We ran GGA-PBEsol on the (11-22) Ta$_5$Si$_3$N surface in #193 and found that its surface energy σ is 2.3 J/m^2.